Simulation summary

* tetragonal TaCrC2(110) surface in P4/mmm, no. 123, 4.3 Å thick layer: LDA (remark: doubtful: it includes the strain energy of another functional's geometry) surface energy 1.77 J/m²
* monoclinic PtIrBaS4O2 in C2, no. 5: SevenNet-0 (machine-learned potential) volume 20.6 Å³ per atom
* trigonal SnSi5 in P3m1, no. 156, germanium replacing silicon (Ge_Si) (site 5 of 10), 1/30 substitution: r2SCAN lattice constant a 3.960 Å, lattice constant c 19.75 Å, mean distance from the doped site to its 4 nearest neighbours 2.440 Å, change in volume per atom 0.327 %
* monoclinic TiSiNbGe3(100) surface in C2, no. 5, 8.6 Å thick layer: PBEsol density of states within about 0.2 eV of the Fermi level 0.591 states/eV per atom
* hexagonal Ni12U2P7 in P-6, no. 174, lanthanum replacing uranium (La_U) (18-fold site), 1/4 substitution: PBEsol substitution energy -0.83 eV
* tetragonal WAg2Se4 in I-42m, no. 121: HISS calculated band gap 1.85 eV
* tetragonal W8V in I4/mmm, no. 139: HSE06 calculated band gap 0.00 eV
* monoclinic Al2CoSi2 in C2/m, no. 12: r2SCAN density of states within about 0.2 eV of the Fermi level 0.271 states/eV per atom
* β-SrCN2(10-10) surface, 6.8 Å thick layer: HISS ionization potential 6.07 eV
* HfMo2O8, neutral O vacancy (2-fold site) in a sheet, 33-atom cell: r2SCAN electron affinity 5.26 eV
* monoclinic WYO4(010) surface in C2/c, no. 15, 5.5 Å thick layer: HSE06 (remark: doubtful: the cell's symmetry or starting geometry may have kept it from a lower structure) calculated band gap 0.00 eV
* Ca5MnP4 in Cm: r2SCAN+rVV10 (remark: not the ground state) largest spin moment on one atom 4.221 μB
* Pd2Te3 in C2/m: PBEsol lattice constant a 6.977 Å, lattice constant b 4.028 Å, lattice constant c 16.55 Å, density 8.585 g/cm³, mean distance to the nearest neighbour 2.657 Å, mean distance from Pd to its 6 nearest neighbours 2.669 Å
* tetragonal Ir2Ti2Y in I4/mmm, no. 139: SevenNet-l3i5 (machine-learned potential) (remark: doubtful: it relaxed to a cell whose proportions differ from the given one's by over 8%) elastic constant C44 11.30 GPa, Poisson's ratio (Hill average) 0.458, longitudinal speed of sound in a polycrystal 3.942 km/s, transverse speed of sound in a polycrystal 1.103 km/s, elastic Debye temperature 138.8 K
* hexagonal Nb in P63/mmc, no. 194, substitutional tantalum atom (Ta_Nb) (16-fold site), 1/36 substitution: HSE06 substitution energy -0.08 eV
* trigonal Ga4Zr8CN3 in P-3m1, no. 164, neutral zirconium vacancy defect (v_Zr) (site 4 of 4), 48-atom simulation cell, with respect to the elemental phases: PET-OMat-S (machine-learned potential) formation energy 3.03 eV
* ZnMgSr, (001)-oriented slab, film thickness ~8 Å, plane indexed on the ordered lattice, Eu replacing the outermost Sr atoms: LDA+U net magnetic moment 2.39 μB per atom
* triclinic AlGa3AsSb3 in P1, no. 1, germanium replacing antimony (Ge_Sb) (site 2 of 3), 1/12 substitution: PET-MAD-S 1.6 (machine-learned potential) substitution energy 0.58 eV
* cubic AlPtCoMn in F-43m, no. 216, neutral aluminum antisite on the manganese site (Al_Mn), 32-atom simulation cell, with respect to the elemental phases: PBEsol formation energy -1.04 eV
* orthorhombic Nb2Ta3C5 in Immm, no. 71, neutral tantalum vacancy defect (v_Ta) (site 1 of 2), 50-atom simulation cell, with respect to the elemental phases: r2SCAN formation energy 3.85 eV
* trigonal AlCuW(0001) surface in P3112, no. 151, 6.4 Å thick layer: HSE06 (remark: doubtful: it includes the strain energy of another functional's geometry) surface energy 1.78 J/m²
* monoclinic Al4GaIn3Sb7As in Pm, no. 6: PBEsol energy of mixing from In3GaAl4Sb8 and In3GaAl4As8 in the Pm structure 5.285 meV/atom
* tetragonal AlZn3Cu4Ca2 in P-4m2, no. 115, neutral copper antisite on the zinc site (Cu_Zn) (4-fold site), 30-site supercell: HSE06 density of states within about 0.4 eV of the Fermi level 0.359 states/eV per atom
* La2In2Zn2TeSe5 in Pm: AM05+U (remark: doubtful: it includes the strain energy of another functional's geometry) energy of mixing from LaInZnTe3 and LaInZnSe3 in the P21/m structure 5.634 meV/atom